When CH<sub>2</sub>C(O)CHC(C)O* → CH<sub>2</sub>C(O)CHCO* + C* on Rh(100) is calculated with r2SCAN+rVV10//rev-vdW-DF2 (remark: the same calculation in rev-vdW-DF2 missed its lab check), the activation energy from the adsorbed reactant is 0.89 eV.
We ran rev-vdW-DF2 on the reaction RuCl2(CO)3* → RuCl(CO)3* + Cl* on Ru(0001) precovered with 9.8 H per nm² (1.02 nm² cell) (remark: this method missed its lab check on clean surfaces' barriers) and found that its activation energy from the adsorbed reactant is 0.08 eV, its E<sub>TS</sub> − E(gas-phase reactant) is -3.54 eV and its ΔE<sub>a</sub>,app (covered − clean), with gas-phase reference states is 1.26 eV.
When the reaction Ir(MeCp)(cod)* → Ir(cyclo[CCH2CH2CHCHCH2CH2CH])(MeCp)* + H* on Ir(211) (cod: 1,5-cyclooctadiene) is calculated with RPBE//rev-vdW-DF2 (remark: an adsorbate's ring lies on the surface, and has nearly left its metal), the activation energy from the adsorbed reactant is 0.38 eV.